Simulation summary

DFT (PBEsol) predicts that PbGe5Si2 (space group Pmm2) has a formation energy from the elements of 0.13 eV per atom.